First-principles data

r2SCAN meta-GGA run on interstitial H in amorphous In-Ga-Sn-Zn oxide (In:Ga:Sn:Zn = 2:1:1:2), charge +1, as a hydroxyl whose O is bonded to Sn at 2.20 Å, In at 2.24 Å, Zn at 2.28 Å, with the next O 1.78 Å from H (remark: a learned potential made the glass; this method's wavenumbers just missed their lab check) finished: harmonic O-H stretching frequency = 3424 cm-1, O-H bond length = 0.982 angstrom, Bader atomic charge of H = 0.61 e
HISS run on O_i in a-In-Ga-O (In:Ga = 1:1) (remark: a learned potential made the glass; not checked against measurements, and a related check on crystals missed) finished: std. dev. of the charge-state transition level ε(0/-2) over sites = 0.19 eV, SD over sites of the (0/-2) CTL above the VBM = 0.17 eV